First-principles data

compound  symmetry  measured  theory  result
K2NiF4-type Ba2RuO4  No. 139  -  r2SCAN  D_calc 6.81 g cm⁻³; decomposition energy (negative if stable) -8 meV/atom; cohesive energy (E_coh) 5.40 eV atom⁻¹; electronic density of states at the Fermi level N(EF) 0.29 per eV per atom
hexagonal Cd1 La1 Ni1  No. 189  -  PBEsol  D_calc 8.10 g cm⁻³; decomposition energy (negative if stable) 33 meV/atom; electronic density of states at the Fermi level N(EF) 0.76 per eV per atom
orthorhombic Ag2 O5 Ra2  No. 33  -  r²SCAN+U+rVV10  D_calc 7.37 g cm⁻³; decomposition energy (negative if stable) 50 meV/atom
orthorhombic Be2 Cd1 Se3  No. 43  -  r²SCAN+rVV10  D_calc 5.02 g cm⁻³; decomposition energy (negative if stable) 47 meV/atom; cohesive energy (E_coh) 3.69 eV atom⁻¹
tetragonal Ag1 Hf4 Ir1  No. 123  -  r2SCAN  D_calc 14.30 g cm⁻³; decomposition energy (negative if stable) 53 meV/atom; cohesive energy (E_coh) 6.31 eV atom⁻¹; electronic density of states at the Fermi level N(EF) 0.51 per eV per atom
triclinic Fe1 S6 Ta2  No. 1  -  r²SCAN+U  D_calc 5.32 g cm⁻³
AgAlSnTe4  I-4  -  PBEsol  D_calc 5.64 g cm⁻³; decomposition energy (negative if stable) 40 meV/atom
trigonal trimagnesium diphosphide (Mg3P2)  No. 164  Mg3P2 (Ia-3): density 2.055 g/cm³  r2SCAN  D_calc 2.30 g cm⁻³; decomposition energy (negative if stable) 38 meV/atom; cohesive energy (E_coh) 3.17 eV atom⁻¹
orthorhombic Cu1 F6 Sr2  No. 64  Cu1 F6 Sr2 (P-4b2): density 4.29 g/cm³ (powder, direct density measurement)  r²SCAN+U  D_calc 4.37 g cm⁻³; decomposition energy (negative if stable) 3 meV/atom
rhombohedral B1 Br1 Mg2 N2  No. 166  B1 Br1 Mg2 N2 (monoclinic): density 3.004 g/cm³ (powder, X-ray density)  r2SCAN  D_calc 3.23 g cm⁻³; decomposition energy (negative if stable) 33 meV/atom; cohesive energy (E_coh) 4.66 eV atom⁻¹
tetragonal Si1 W1  No. 129  -  r2SCAN  D_calc 12.58 g cm⁻³; decomposition energy (negative if stable) 6 meV/atom; cohesive energy (E_coh) 6.55 eV atom⁻¹; electronic density of states at the Fermi level N(EF) 0.19 per eV per atom
tetragonal Al1 Fe1 O6 Sr2  No. 123  -  r²SCANh  D_calc 5.41 g cm⁻³; decomposition energy (negative if stable) 53 meV/atom
monoclinic La5 Sb1 Te5  No. 12  -  r²SCAN+rVV10  D_calc 5.98 g cm⁻³; decomposition energy (negative if stable) 29 meV/atom; cohesive energy (E_coh) 5.11 eV atom⁻¹; electronic density of states at the Fermi level N(EF) 0.37 per eV per atom
C12TeF10  P21  -  r²SCAN+rVV10  D_calc 2.59 g cm⁻³; decomposition energy (negative if stable) 422 meV/atom; cohesive energy (E_coh) 5.25 eV atom⁻¹
rhombohedral F6 Ni1 V1  No. 148  -  r²SCAN+U  D_calc 3.87 g cm⁻³; decomposition energy (negative if stable) -20 meV/atom
tetragonal Ga2 Mg1 N4 Sn1  No. 82  -  r2SCAN  D_calc 5.60 g cm⁻³; decomposition energy (negative if stable) 34 meV/atom; cohesive energy (E_coh) 4.27 eV atom⁻¹
orthorhombic Ni6 Sn5 Tb3  No. 71  -  r2SCAN  D_calc 9.27 g cm⁻³; decomposition energy (negative if stable) 12 meV/atom; electronic density of states at the Fermi level N(EF) 0.82 per eV per atom
chalcopyrite CuBSe2  No. 122  -  r2SCAN  D_calc 5.71 g cm⁻³; decomposition energy (negative if stable) 42 meV/atom; cohesive energy (E_coh) 3.97 eV atom⁻¹
tetragonal Ge1 La8 Sb5  No. 82  -  r²SCAN+rVV10  D_calc 6.64 g cm⁻³; decomposition energy (negative if stable) 4 meV/atom; cohesive energy (E_coh) 4.96 eV atom⁻¹; electronic density of states at the Fermi level N(EF) 1.10 per eV per atom
hexagonal B4 Os1 W1  No. 187  -  r2SCAN  D_calc 12.51 g cm⁻³; decomposition energy (negative if stable) 61 meV/atom; cohesive energy (E_coh) 7.11 eV atom⁻¹; electronic density of states at the Fermi level N(EF) 0.29 per eV per atom
MAX-phase Mn2GaC  -  density 6.96 g/cm³ (theoretical density from lattice parameters)  r2SCAN  D_calc 7.05 g cm⁻³; decomposition energy (negative if stable) -15 meV/atom; cohesive energy (E_coh) 4.40 eV atom⁻¹; electronic density of states at the Fermi level N(EF) 0.39 per eV per atom
CuS  F-43m  CuS (P63/mmc): cohesive energy 668 kJ/mol (heats of formation); CuS (hexagonal, P63/mmc): density 4.6 g/cm³ (298 K)  r²SCAN+rVV10  D_calc 4.66 g cm⁻³; cohesive energy (E_coh) 3.88 eV atom⁻¹; electronic density of states at the Fermi level N(EF) 0.807 per eV per atom
tetragonal Ir3 Ti4  No. 139  -  r2SCAN  D_calc 12.07 g cm⁻³; decomposition energy (negative if stable) 49 meV/atom; cohesive energy (E_coh) 6.56 eV atom⁻¹; electronic density of states at the Fermi level N(EF) 0.76 per eV per atom
triclinic F6 O2 P1 Sb1  No. 2  -  r²SCAN+rVV10  D_calc 3.65 g cm⁻³; decomposition energy (negative if stable) -27 meV/atom; cohesive energy (E_coh) 4.24 eV atom⁻¹